Computed values

Crystal, Theory, Hole barrier from the film into the substrate [eV], Electron barrier from the substrate into the film [eV]
C2/c LaNbO4(110) on F-43m BAs(110), r²SCAN+rVV10 with HSE06 band edges, -0.941, 2.57